Calculated properties

rVV10 run on monoclinic Hf3ZrS5Te3 (space group Pm), neutral sulfur-site vacancy (site 1 of 5), relative to the pure elements, supercell of 24 atoms finished: defect formation energy = 4.28 eV
PET-OMat-S (machine-learned potential) run on NaCrSe2 (space group P-3m1), neutral Se interstitial, 36-atom cell, from the pure elements finished: defect formation energy = 1.75 eV
GGA-PBEsol run on BaIrRhO6 (space group P312), neutral Rh interstitial, 27-atom cell, from the pure elements (remark: doubtful: two programs disagree under PBEsol) finished: defect formation energy = -0.62 eV
GGA-PBEsol run on rhombohedral Rb4MnBr6 (space group R-3c), neutral hydrogen in an interstitial position, relative to the pure elements, supercell of 44 atoms finished: defect formation energy = 1.05 eV
MACE-MPA-0 (machine-learned potential) run on monoclinic Hg4SiSe6 (space group Cc), neutral selenium-site vacancy (site 4 of 6), relative to the pure elements, supercell of 44 atoms finished: defect formation energy = 1.02 eV
GGA-PBEsol run on monoclinic RhTaO4 (space group P2/c), neutral copper in an interstitial position, relative to the pure elements, supercell of 48 atoms finished: defect formation energy = 3.31 eV
PET-OMat-S (machine-learned potential) run on TiNi7 (space group P-6m2), neutral Ni vacancy (site 2 of 3), 24-atom cell, Ni-rich finished: defect formation energy = 1.48 eV
SevenNet-0 (machine-learned potential) run on orthorhombic MgZnO2 (space group Pmc21), neutral magnesium self-interstitial, relative to the pure elements, supercell of 32 atoms finished: defect formation energy = 1.78 eV
SOGGA run on orthorhombic MgCdS2 (space group Pmc21), neutral cadmium on the magnesium site, relative to the pure elements, supercell of 32 atoms (remark: doubtful: it includes the strain energy of another functional's geometry) finished: defect formation energy = 1.49 eV
HSE run on orthorhombic Mg2Ir3Zn3 (space group Amm2), neutral nitrogen in an interstitial position, relative to the pure elements, supercell of 24 atoms (remark: doubtful: it includes the strain energy of another functional's geometry) finished: defect formation energy = 1.16 eV
r²SCAN+D3(BJ) run on Ti3Nb3Ir2 (space group Pmm2), neutral Ti vacancy (site 2 of 2), 32-atom cell, from the pure elements finished: defect formation energy = 3.27 eV
DFT-LDA run on hexagonal Li2IrSi3 (space group P63/mmc), neutral nitrogen in an interstitial position, relative to the pure elements, supercell of 36 atoms (remark: doubtful: it includes the strain energy of another functional's geometry) finished: defect formation energy = -0.57 eV
r²SCAN run on tetragonal SrCuGaSi2 (space group I-4m2), neutral copper on the silicon site, relative to the pure elements, supercell of 25 atoms finished: defect formation energy = -0.06 eV
r²SCAN+SOC run on tetragonal HfTiMoCu (space group P4mm), neutral hafnium-site vacancy, relative to the pure elements, supercell of 32 atoms (remark: doubtful: it includes the strain energy of another functional's geometry) finished: defect formation energy = 3.46 eV
DFT-LDA run on trigonal ZnGa2SnO6 (space group P-3m1), neutral tin on the gallium site, relative to the pure elements, supercell of 40 atoms (remark: doubtful: it includes the strain energy of another functional's geometry) finished: defect formation energy = 1.40 eV
PET-OMat-S (machine-learned potential) run on Ca3Cu4 (space group R-3), neutral C interstitial, 28-atom cell, Cu-rich finished: defect formation energy = 1.20 eV
r²SCAN+SOC run on ScRhAu2 (space group P4/mmm), neutral Rh vacancy, 32-atom cell, from the pure elements (remark: doubtful: it includes the strain energy of another functional's geometry) finished: defect formation energy = 1.83 eV
GGA-PBEsol run on monoclinic InGa4AlSb6 (space group P2), neutral gallium-site vacancy (site 1 of 2), relative to the pure elements, supercell of 24 atoms (remark: doubtful: the k-mesh, or the interpolation on it, may be too coarse) finished: defect formation energy = 1.82 eV
r²SCAN+D4 run on Han purple (BaCuSi2O6) (space group I4/mmm), neutral hydrogen in an interstitial position, relative to the pure elements, supercell of 40 atoms finished: defect formation energy = 1.68 eV
GAM run on tetragonal MgIn2Bi (space group P4/mmm), neutral carbon in an interstitial position, relative to the pure elements, supercell of 32 atoms (remark: doubtful: it includes the strain energy of another functional's geometry) finished: defect formation energy = 4.96 eV
GGA-PBEsol run on rhombohedral Ti4WAl2C3 (space group R3m), neutral titanium-site vacancy (site 1 of 4), relative to the pure elements, supercell of 40 atoms finished: defect formation energy = 6.80 eV
vdW-DF run on triclinic SnGe4Se3Te2 (space group P1), neutral selenium on the germanium site (site 1 of 4), relative to the pure elements, supercell of 30 atoms (remark: doubtful: it relaxed to a cell whose proportions differ from the given one's by over 8%) finished: defect formation energy = 1.29 eV
HSE run on triclinic K2SnSeTe (space group P-1), neutral tin on the selenium site, relative to the pure elements, supercell of 30 atoms (remark: doubtful: it includes the strain energy of another functional's geometry) finished: defect formation energy = 3.55 eV
vdW-DF-cx run on tetragonal LaYCu2O2Te2 (space group P4mm), neutral oxygen-site vacancy, relative to the pure elements, supercell of 32 atoms (remark: doubtful: it includes the strain energy of another functional's geometry) finished: defect formation energy = 6.53 eV
GGA-PBEsol run on cubic MgPtPdGe (space group F-43m), neutral germanium-site vacancy, relative to the pure elements, supercell of 32 atoms (remark: doubtful) finished: defect formation energy = 1.46 eV
MACE-MPA-0 (machine-learned potential) run on rhombohedral Y3Sc2 (space group R-3m), neutral scandium-site vacancy, 35-atom host supercell, Y-rich regime finished: defect formation energy = 1.68 eV
LAK run on cubic Pd7Cu (space group Fm-3m), neutral palladium-site vacancy (next to 2 Cu and 10 Pd), 32-atom host supercell, Pd-rich regime (remark: doubtful: it includes the strain energy of another functional's geometry) finished: defect formation energy = 0.50 eV
PET-OMat-S (machine-learned potential) run on triclinic Zn2SSe (space group P1), neutral sulfur-site vacancy (site 3 of 3), relative to the pure elements, supercell of 36 atoms finished: defect formation energy = 3.57 eV
HSE run on YVOSe2 (space group C2/m), neutral Y vacancy, 30-atom cell, from the pure elements (remark: doubtful: it includes the strain energy of another functional's geometry) finished: defect formation energy = 7.57 eV
mBEEF run on orthorhombic Pb8Se3Te5 (space group Pmm2), neutral tellurium-site vacancy (site 3 of 3), relative to the pure elements, supercell of 32 atoms (remark: doubtful: it includes the strain energy of another functional's geometry) finished: defect formation energy = 2.17 eV
r²SCAN+rVV10 run on trigonal Ta2W2SSe7 (space group P3m1), neutral tungsten-site vacancy (next to 6 Se), relative to the pure elements, supercell of 48 atoms (remark: doubtful: it includes the strain energy of another functional's geometry) finished: defect formation energy = 4.84 eV
r²SCAN run on cubic FrMnF3 (space group Pm-3m), neutral francium-site vacancy, relative to the pure elements, supercell of 30 atoms (remark: doubtful) finished: defect formation energy = 4.41 eV